First-principles data

Nb3Te2I4 (space group C2/m) by r²SCAN+D4 => magnetic moment per atom 0.00 μ_B/atom
cubic BP, H_i by r²SCAN+rVV10 (remark: may include the filling of a band) => E_bind (single H interstitial) -2.59 eV